Simulation summary

Q: What does HSE06 hybrid DFT give for Sn on Ga's site next to interstitial H in wurtzite GaN [P63mc] (net spin 1 μB at charge +1 and 0 μB at charge 0, in a metastable form at charge 0) (remark: one charge is never the lowest (negative U))?
A: The (0/1+) thermodynamic transition level above the valence band edge is 2.10 eV and the (0/1+) thermodynamic transition level below the conduction band edge is 1.12 eV.

Q: What does r2SCAN meta-GGA give for Au on Si's site in 3C-SiC [F-43m] (net spin 2 μB at charge +1 and 3 μB at charge 0) (remark: this method missed its lab check)?
A: The (0/1+) thermodynamic transition level above the valence band edge is 0.34 eV and the (0/1+) thermodynamic transition level below the conduction band edge is 1.38 eV.

Q: What does G0W0 from r²SCAN + r²SCAN relaxation energies give for Pt on Al's site in YAl3N4 [Cm] (an ordered alloy, on the 2a site with 4 N neighbours at a mean 1.95 Å) (remark: spin-orbit coupling matters here, and is left out; less sure for a partly filled d or f shell; the host's gap may be too narrow; not converged with the cell's size; not checked against measurements)?
A: The (1+/2+) thermodynamic transition level above the valence band edge is 0.84 eV, the (0/1+) thermodynamic transition level above the valence band edge is 1.17 eV and the (1-/0) thermodynamic transition level above the valence band edge is 1.90 eV.

Task: estimate the r2SCAN meta-GGA result for Hf on the Ga site (Hf_{Ga}) in gallium phosphide (spin-polarized, total moment 1 μB at charge state 0 and 2 μB at charge state -1) (remark: this method missed its lab check).
Answer: (1-/0) thermodynamic transition level above the valence band edge 1.73 eV and (1-/0) thermodynamic transition level below the conduction band edge 0.12 eV

Q: What does HSE06 hybrid DFT give for Ce on the Al site (Ce_{Al}) in YAG garnet (at the 16a Wyckoff position with 6 O nearest neighbours, average distance 1.92 Å) (remark: less sure for a partly filled d or f shell; a charge may not be stable; the carriers may be the host's own; the host's gap may be too narrow; not checked against measurements)?
A: The (1-/0) thermodynamic transition level above the valence band edge is 6.18 eV and the (1-/0) thermodynamic transition level below the conduction band edge is 0.10 eV.

Q: What does DD-r²SCAN give for N on the O site (N_{O}) in rhombohedral perovskite lanthanum aluminate (spin-polarized, total moment 1 μB at charge state 0 and 0 μB at charge state -1)?
A: The (1-/0) thermodynamic transition level above the valence band edge is 2.52 eV and the (1-/0) thermodynamic transition level below the conduction band edge is 3.72 eV.

Task: estimate the HSE06 on r²SCAN geometries result for an Zn atom added to borophosphosilicate glass (3 B : 2 P : 14 Si) (ground-state site in each structural model, averaged over models) (remark: not checked against measurements; the glass is a bond-switching model).
Answer: (1+/2+) thermodynamic transition level above the valence band edge 3.38 eV and (0/1+) thermodynamic transition level above the valence band edge 3.57 eV

Q: What does DD-r²SCAN give for the Nb–Ge complex (Nb_{Zr}–Ge_{Zr}) in monoclinic zirconia [P2₁/c] (lowest-energy configuration for each charge state) (remark: its two charges lie on unlike sites or axes; not checked against measurements)?
A: The (1-/1+) thermodynamic transition level above the valence band edge is 4.17 eV, the pressure dependence of the (+1/-1) level above E_V, d(E_T − E_V)/dP is 45 meV/GPa and the pressure coefficient of the depth of the (+1/-1) charge transition level below the conduction band edge is -43 meV/GPa.

Q: What does DD-r²SCAN give for Se on Si's site next to Te on Si's site in diamond cubic Si [Fd-3m] (net spin 0 μB at charge +2 and 1 μB at charge +1)?
A: The (1+/2+) thermodynamic transition level above the valence band edge is 0.69 eV and the (1+/2+) thermodynamic transition level below the conduction band edge is 0.45 eV.

Q: What does G0W0 from r²SCAN + r²SCAN relaxation energies give for Re on the Be site (Re_{Be}) in wurtzite beryllium oxide [P6₃mc] (remark: spin-orbit coupling matters here, and is left out; less sure for a partly filled d or f shell; an unsure finite-size correction; a charge may not be stable; the host's gap may be too narrow; not converged with the cell's size; not checked against measurements)?
A: The (5-/4-) thermodynamic transition level above the valence band edge is 9.87 eV.

Task: estimate the r²SCAN with HSE06 band edges + a polaron self-interaction correction result for Ca on the Hf site (Ca_{Hf}) in HZO [P2₁] (ordered alloy) (remark: a charge may not be stable; the host's gap may be too narrow; the carriers probably lie mostly on the host's atoms).
Answer: (2-/1-) thermodynamic transition level above the valence band edge 1.08 eV and (2-/1-) thermodynamic transition level below the conduction band edge 4.63 eV

Q: What does DD-PBE0 on r²SCAN geometries give for an extra Ga atom in amorphous SiOₓ with x = 1.75 (mean over cells' lowest sites) (remark: not checked against measurements; the glass is a bond-switching model; a charge between them is left out, as it didn't stay on the guest)?
A: The (1+/3+) thermodynamic transition level above the valence band edge is 1.68 eV.